Computed values

Q: What does r2SCAN meta-GGA give for Na6O5S2 (F-43m, cubic)?
A: The magnetic moment per atom is 0.00 μB/atom.

Q: What does r²SCAN+rVV10 give for the cesium sodium silver telluride CsNaAg4Te3 (P4/mmm, tetragonal)?
A: The magnetic moment per atom is 0.00 μB/atom.

Q: What does r²SCAN+U+rVV10 give for the manganese bromide MnBr2 (Pbcn, orthorhombic)?
A: The magnetic moment per atom is 0.00 μB/atom.

Task: estimate the r2SCAN meta-GGA result for the nickel tin silicide Ni6Sn2Si (P-62m, hexagonal).
Answer: magnetic moment per atom 0.00 μB/atom